compound, system, functional, remark, result
ferroelectric t-PbTiO₃(001) (P4mm) between (001)-oriented vanadium plates with no voltage across them, "17 cation planes thick, ending in PbO, bcc V strained to fit the film, abrupt single-domain model, planes counted from the interface that the polarization points away from", r2SCAN+rVV10, not checked against measurements; the electrode is strained by up to 7.9%, out-of-plane polar cation-anion offset in cation plane 7 0.51 Å; out-of-plane polar cation-anion offset in cation plane 8 0.36 Å; out-of-plane polar cation-anion offset in cation plane 9 0.51 Å; out-of-plane polar cation-anion offset in cation plane 10 0.36 Å; out-of-plane polar cation-anion offset in cation plane 11 0.50 Å; out-of-plane polar cation-anion offset in cation plane 12 0.36 Å
a shorted capacitor of tetragonal (P4mm) BaTiO3 (001) between Co-ended CoAl(001) electrodes, "16 cation planes thick, ending in TiO2 below and BaO above, CsCl-type CoAl strained to fit the film, abrupt single-domain model, polarized toward the top interface, planes counted from the interface that the polarization points away from", r2SCAN+rVV10, not checked against measurements, out-of-plane polar cation-anion offset in cation plane 7 0.10 Å; out-of-plane polar cation-anion offset in cation plane 8 0.08 Å; out-of-plane polar cation-anion offset in cation plane 9 0.10 Å; out-of-plane polar cation-anion offset in cation plane 10 0.08 Å; out-of-plane polar cation-anion offset in cation plane 11 0.10 Å; out-of-plane polar cation-anion offset in cation plane 12 0.08 Å
short-circuited SrRuO₃/BaTiO₃/SrRuO₃ (001) capacitor with a tetragonal P4mm film and RuO₂-terminated electrodes, "25 cation planes thick, ending in BaO, cubic perovskite SrRuO3 strained to fit the film, abrupt single-domain model, planes counted from the interface that the polarization points away from", r2SCAN+rVV10, not checked against measurements, out-of-plane polar cation-anion offset in cation plane 7 0.09 Å; out-of-plane polar cation-anion offset in cation plane 8 0.11 Å; out-of-plane polar cation-anion offset in cation plane 9 0.09 Å; out-of-plane polar cation-anion offset in cation plane 10 0.11 Å; out-of-plane polar cation-anion offset in cation plane 11 0.09 Å; out-of-plane polar cation-anion offset in cation plane 12 0.11 Å
a shorted capacitor of wurtzite GaN (0001) between N-ended TiN(111) electrodes, "8 cation planes thick, rock-salt TiN strained to fit the film, abrupt single-domain model, planes counted from the interface that the polarization points away from", r2SCAN+rVV10, not checked against measurements; the electrode is strained by up to 6.6%; an electrode reconstructed, out-of-plane polar cation-anion offset in cation plane 7 0.63 Å; out-of-plane polar cation-anion offset in cation plane 8 0.63 Å